{"compound": "magnesium tin telluride Mg2SnTe4", "space_group": "I-42m, No. 121", "method": "DFT-r2SCAN", "C13 [GPa]": 20.51, "C33 [GPa]": 32.42, "C44 [GPa]": 17.77, "Hill-averaged Poisson ratio": 0.291, "aggregate compressional wave velocity VP [km/s]": 2.857, "polycrystalline shear wave velocity [km/s]": 1.552}
{"compound": "HfCr2AlC2", "space_group": "P63/mmc", "method": "DFT-PBEsol", "C13 [GPa]": 109.3, "C33 [GPa]": 321.3, "C44 [GPa]": 119.0, "maximum local spin moment [μ_B]": 0.980, "Hill-averaged Poisson ratio": 0.224, "aggregate compressional wave velocity VP [km/s]": 6.412}
{"compound": "WIr2Ga", "space_group": "P4/mmm", "method": "DFT-r2SCAN", "C13 [GPa]": 214.3, "C33 [GPa]": 374.0, "C44 [GPa]": 140.1, "Hill-averaged Poisson ratio": 0.296, "aggregate compressional wave velocity VP [km/s]": 5.083, "polycrystalline shear wave velocity [km/s]": 2.738}
{"compound": "yttrium indium aluminum nitride YIn3AlN5", "space_group": "R3m, No. 160", "method": "DFT-r2SCAN", "C13 [GPa]": 87.69, "C33 [GPa]": 280.6, "C44 [GPa]": 10.79, "Hill-averaged Poisson ratio": 0.394}
{"compound": "magnesium copper aluminum telluride Mg2CuAlTe4", "space_group": "I-42m, No. 121", "method": "vdW-DF", "C13 [GPa]": 29.90, "C33 [GPa]": 52.60, "C44 [GPa]": 22.73, "Hill-averaged Poisson ratio": 0.307, "aggregate compressional wave velocity VP [km/s]": 3.719, "polycrystalline shear wave velocity [km/s]": 1.963}
{"compound": "Ca3SbBrCl2", "space_group": "P4/mmm, No. 123", "method": "BEEF-vdW", "C13 [GPa]": 11.01, "C33 [GPa]": 74.20, "C44 [GPa]": 15.76, "Hill-averaged Poisson ratio": 0.229, "aggregate compressional wave velocity VP [km/s]": 4.475, "polycrystalline shear wave velocity [km/s]": 2.652}
{"compound": "titanium chromium aluminum carbide TiCr2AlC2", "space_group": "P6_3/mmc, No. 194", "method": "DFT-PBEsol", "C13 [GPa]": 123.1, "C33 [GPa]": 378.3, "C44 [GPa]": 142.8, "maximum local spin moment [μ_B]": 0.644, "Hill-averaged Poisson ratio": 0.197, "aggregate compressional wave velocity VP [km/s]": 8.316}
{"compound": "lanthanum rhodium hydride LaRhH6", "space_group": "R-3m, No. 166", "method": "DFT-r2SCAN", "C13 [GPa]": 38.58, "C33 [GPa]": 110.0, "C44 [GPa]": 38.85, "Hill-averaged Poisson ratio": 0.237, "aggregate compressional wave velocity VP [km/s]": 4.835, "polycrystalline shear wave velocity [km/s]": 2.838}